Simulation summary

r²SCAN+rVV10 run on a single Mg adatom on Ru(0001), with a quarter layer of O in hcp hollows (2×2), unreacted with the surface (remark: this method missed its lab check; the slab's magnetism may be an artefact) finished: binding energy against the free atom (positive if bound) = 2.51 eV
rev-vdW-DF2 run on single Ta atom adsorbed on monolayer MoTe2, unreacted with the surface (remark: the same calculation in r2SCAN+rVV10 missed its lab check; rests on an intact structure that is metastable against reacting with the surface) finished: binding energy against the free atom (positive if bound) = 2.23 eV
rev-vdW-DF2 run on Bi/MgO(100) (single adatom, bare surface), unreacted with the surface (remark: the same calculation in r2SCAN+rVV10 missed its lab check) finished: binding energy against the free atom (positive if bound) = 0.53 eV
RPBE run on single Ag adatom on bare C54-TiSi2(001), with any surface reaction taken into account (remark: the same calculation in r2SCAN+rVV10 missed its lab check; may include a change of the surface itself; it reacts with the surface, and a lower structure may well be missing; the thin slab distorts; the surface is metastable, as it has a lower form) finished: binding energy against the free atom (positive if bound) = 2.02 eV
rev-vdW-DF2 run on single Ru adatom on hydroxylated monoclinic HfO2(-111), with 2.3 terminal OH and 2.3 bridging OH per nm², unreacted with the surface (remark: the same calculation in r2SCAN+rVV10 missed its lab check; the intact adatom is only metastable) finished: binding energy against the free atom (positive if bound) = 2.85 eV
r²SCAN+rVV10 run on single Nb adatom, θ-TaN(0001) with full NH coverage in place of the next N, unreacted with the surface (remark: this method missed its lab check; rests on an intact structure that is metastable against reacting with the surface; the program warned about an electronic state; the slab's magnetism may be an artefact; an idealized termination) finished: binding energy against the free atom (positive if bound) = 5.12 eV
DFT (PBEsol) run on one Au adatom on O/Mo(110) (θ_O = 0.5 ML, 2×1 order, O in threefold hollows), unreacted with the surface (remark: the same calculation in r2SCAN+rVV10 missed its lab check) finished: binding energy against the free atom (positive if bound) = 3.24 eV
r²SCAN+rVV10 run on a single Fe adatom on Si(111), with one CH3 on each top Si atom, unreacted with the surface (remark: this method missed its lab check; may include a change of the surface itself; an atom lies within the surface) finished: binding energy against the free atom (positive if bound) = 3.21 eV
DFT (PBEsol) run on a single Mo adatom on graphene, unreacted with the surface (remark: the same calculation in r2SCAN+rVV10 missed its lab check) finished: binding energy against the free atom (positive if bound) = 0.80 eV
DFT (PBEsol) run on Sb monomer on Ir(111), unreacted with the surface (remark: the same calculation in r2SCAN+rVV10 missed its lab check) finished: binding energy against the free atom (positive if bound) = 4.97 eV
HSE06+D3(BJ)//r²SCAN+rVV10 run on a single Mg adatom on 4H-SiC(0001), with one H on each top Si atom, unreacted with the surface (remark: the same calculation in r2SCAN+rVV10 missed its lab check) finished: binding energy against the free atom (positive if bound) = 0.26 eV
DFT (PBEsol) run on single Ni adatom on β-Si3N4(10-10) with 4.5 NH2 and 4.5 NH per nm², unreacted with the surface (remark: the same calculation in r2SCAN+rVV10 missed its lab check; may include a change of the surface itself; an atom lies within the surface) finished: binding energy against the free atom (positive if bound) = 2.59 eV
DFT (PBEsol) run on Re/InP(110) (single adatom, bare surface), with any surface reaction taken into account (remark: the same calculation in r2SCAN+rVV10 missed its lab check; it reacts with the surface, and a lower structure may well be missing) finished: binding energy against the free atom (positive if bound) = 5.62 eV
DFT (PBEsol) run on single Co adatom on bare bixbyite In2O3(111), with any surface reaction taken into account (remark: the same calculation in r2SCAN+rVV10 missed its lab check; it reacts with the surface, and a lower structure may well be missing) finished: binding energy against the free atom (positive if bound) = 4.22 eV
HSE06+D3(BJ)//r²SCAN+rVV10 run on Fe/GaN(10-10) (single adatom, bare surface), unreacted with the surface (remark: the same calculation in r2SCAN+rVV10 missed its lab check; the intact adatom is only metastable) finished: binding energy against the free atom (positive if bound) = 2.54 eV
RPBE run on Bi monomer on Ag(111), unreacted with the surface (remark: the same calculation in r2SCAN+rVV10 missed its lab check) finished: binding energy against the free atom (positive if bound) = 1.87 eV